{"formula": "non-crystalline InGaZnO4 formed by cooling at 270 kelvin per picosecond", "case": "O atom (bonded to 2 In and 2 Zn; 3.45 Å from the defect) at interstitial H (charge -1; as H on metal; nearest metals Ga at 1.6 Å, Zn at 2.5 Å, Zn at 2.8 Å, Ga at 3.1 Å and Ga at 3.2 Å)", "xc": "LAK on r²SCAN geometries", "remark": "such values missed their lab check; a learned potential made the glass; usually not the lowest form at this charge", "¹⁷O quadrupole coupling C_Q (eQV_zz/h) [MHz]": 2.02}